Computed values

## rhombohedral zinc metagermanate in R32
r2SCAN meta-GGA results
ΔEf: -1.70 eV atom⁻¹

## Nb3Al2 in P4/mbm
SOGGA results
ΔEf: -0.25 eV atom⁻¹

## monoclinic Au2 Ca1 S1 Si1 Te3 in Cm
r2SCAN meta-GGA results
ΔEf: -0.53 eV atom⁻¹

## hexagonal Ba1 Ni1 Zn1 in P6_3/mmc
DFT-LDA results
remark: doubtful: it includes the strain energy of another functional's geometry
ΔEf: -0.04 eV atom⁻¹

## hexagonal Al1 Cu1 Mg1 in P-62m
r2SCAN meta-GGA results
ΔEf: -0.13 eV atom⁻¹

## monoclinic Bi1 Ge2 Sb1 Te5 in Cm
MACE-MPA-0 (machine-learned potential) results
ΔEf: -0.12 eV atom⁻¹

## hexagonal Ag1 Cu2 Sn2 in P-6m2
MS0 results
ΔEf: 0.17 eV atom⁻¹

## orthorhombic Cd2 Mg2 Se5 Zn1 in Imm2
vdW-DF3-opt2 results
ΔEf: -0.86 eV atom⁻¹

## Ca2AuO2Br in R-3m
GGA-PBEsol results
ΔEf: -2.13 eV atom⁻¹

## rhombohedral B6 C1 in R-3m
SCAN+rVV10 results
ΔEf: -0.06 eV atom⁻¹

## hexagonal Hf2 N6 Nb1 Zr3 in P-62m
GGA-PBEsol results
ΔEf: -1.77 eV atom⁻¹

## LaFBr2 in P63/mmc
OFR2 results
remark: doubtful: it includes the strain energy of another functional's geometry
ΔEf: -2.99 eV atom⁻¹

## cubic In8 Ni1 Pd3 in Pm-3m
DFT-LDA results
ΔEf: -0.38 eV atom⁻¹

## monoclinic Mo2 N4 Ru2 Ti1 V3 in C2
TPSS results
remark: doubtful: it includes the strain energy of another functional's geometry
ΔEf: -0.51 eV atom⁻¹

## hexagonal Br1 H1 S1 Sr1 in P6_3mc
r2SCAN meta-GGA results
ΔEf: -1.62 eV atom⁻¹

## cubic Au1 Hf1 Mo1 Zr1 in F-43m
r2SCAN meta-GGA results
ΔEf: -0.28 eV atom⁻¹

## tetragonal Ag1 Pd1 Zr1 in I4mm
RPA@r2SCAN results
ΔEf: -0.48 eV atom⁻¹

## rhombohedral cadmium nitride in R-3c
DFT-LDA results
ΔEf: 0.40 eV atom⁻¹
measured: Cd3N2 (Ia-3): formation enthalpy = 158 kJ/mol (298 K)

## VO2 in P63mc
GGA-PBEsol results
remark: doubtful: it includes the strain energy of another functional's geometry
ΔEf: -2.25 eV atom⁻¹
measured: VO2 (P21/c): formation enthalpy = -713 kJ/mol (298 K)

## hexagonal Pb1 S2 Sn1 in P6_3mc
r2SCAN+rVV10 results
ΔEf: -0.48 eV atom⁻¹

## monoclinic C1 N2 Nb1 W2 in Cm
GGA-PBEsol results
ΔEf: -0.67 eV atom⁻¹

## orthorhombic Al2 Mg1 Ti5 in Cmmm
SCAN results
remark: doubtful: it includes the strain energy of another functional's geometry
ΔEf: -0.18 eV atom⁻¹

## hexagonal Ga3 Ir2 Ti3 in P-62m
DFT-LDA results
ΔEf: -0.70 eV atom⁻¹

## rhombohedral Bi1 Cs1 F6 Rb2 in R3
WC results
remark: doubtful: it includes the strain energy of another functional's geometry
ΔEf: -2.64 eV atom⁻¹